DFT results

Compound	Case	Method	Remark	Shortest interfacial O-Al bond, adsorbate O to substrate Al [angstrom]
MoOCl4/NiAl(110), clean surface	non-dissociative adsorption, θ = 1.08 nm⁻²	vdW-DF2	at best metastable, as a reacted form is lower in r2SCAN+rVV10	1.82